Simulation summary

According to r2SCAN on r2SCAN+rVV10 geometries, an F atom (in F4Mo; bonded to Mo; F-Mo 1.86 Å) of reacted MoF6 (split into F4Mo (on Hf and O) and 2 × F (on Hf)) on bare (001) surface of monoclinic HfO2 (surface coverage 0.95 nm⁻²) (remark: the surface is metastable, as it has a lower form; other products may be lower) has a Bader effective charge of fluorine in the ground state of -0.56 e, a Bader charge on core-ionised F, counting the hole's positive charge of 0.05 e and a gain in QTAIM electron population of the adsorbate due to the core hole (exaggerates the charge transfer) of 0.43.